compound & space group & case & functional & remark & result \\
\hline
Mg$_{2}$Fe$_{3}$P & R$\bar{3}$m & $\mathrm{Ru_{Fe}}$ defect, 1 out of 12 & PBEsol+DMFT & not the ground state & max. long-lived d moment (PM state) 1.521 Bohr magnetons; maximum equal-time d-shell moment 2.161 Bohr magnetons \\
Ti6Sn2O & Fm-3m & (111) surface, 9.5 Å film & BEEF-vdW & - & average DOS within approximately ±0.2 eV of the Fermi level 1.462 states/eV per atom \\